Li$_{5}$AlS$_{4}$ (lithium aluminum sulfide) [#6]
functional: HSE06
calculated band gap: 3.82 eV

intermetallic PmMg$_{12}$Bi$_{9}$ [#71]
functional: r2SCAN
remark: 4f levels left out
calculated band gap: 0.00 eV

Cs2CuTaSe4 [C2]
functional: HSE06
calculated band gap: 2.69 eV

BaHf2O5 [I4/mcm]
functional: r2SCAN
calculated band gap: 3.02 eV

Na$_{3}$Li$_{2}$BO$_{4}$ [#15]
functional: PBE
calculated band gap: 3.24 eV

AcBr$_{3}$ (actinium bromide) [#148]
functional: HSE06
calculated band gap: 5.57 eV

CsNbCl$_{3}$ (cesium niobium chloride) [#194]
functional: r2SCAN
calculated band gap: 1.45 eV

Ir$_{2}$TeI$_{4}$ [#8]
functional: HSE06
calculated band gap: 1.76 eV

Na$_{3}$NiO$_{3}$ (sodium nickel oxide) [#7]
functional: r2SCAN
calculated band gap: 1.32 eV

CsLi$_{2}$(OH)$_{3}$ [#11]
functional: HSE06
calculated band gap: 6.15 eV

LuHf$_{3}$N$_{5}$ (lutetium hafnium nitride) [#8]
functional: r2SCAN+rVV10
calculated band gap: 1.83 eV

Li$_{2}$AuSb (lithium gold antimonide) [#216]
functional: PBE
calculated band gap: 0.00 eV

β-PbO$_{2}$
functional: r2SCAN
calculated band gap: 0.00 eV
lab value: optical gap 1.7 eV (β)

Ga$_{4}$SeS$_{5}$ [#1]
functional: DD-RSH-CAM with spin-orbit coupling
calculated band gap: 3.37 eV

Zr$_{3}$N$_{2}$S$_{2}$Cl$_{2}$ [#164]
functional: HSE06
calculated band gap: 1.85 eV

N$_{2}$S$_{3}$O [#1]
functional: r2SCAN+D4
calculated band gap: 1.92 eV

PuMnH$_{8}$ (plutonium manganese hydride) [#118]
functional: r2SCAN
calculated band gap: 0.73 eV

RbMnF$_{4}$ (rubidium manganese fluoride) [#14]
functional: HSE06
calculated band gap: 3.78 eV

K$_{2}$TlLu$_{3}$O$_{6}$ (potassium thallium lutetium oxide) [#12]
functional: HSE06
calculated band gap: 3.92 eV

CsCl-type TmAu [Pm-3m]
functional: PBEsol
remark: 4f levels left out
calculated band gap: 0.00 eV

CuCl$_{2}$ (copper chloride) [#58]
functional: r2SCAN+rVV10
calculated band gap: 0.80 eV

Zr$_{2}$Br$_{3}$Cl [#6]
functional: DD-r2SCANH with spin-orbit coupling
calculated band gap: 0.52 eV

MoCr$_{2}$Si$_{6}$ (molybdenum chromium silicide) [#21]
functional: r2SCAN
calculated band gap: 0.43 eV

Na5TlSe4 [I222]
functional: HSE06
calculated band gap: 2.12 eV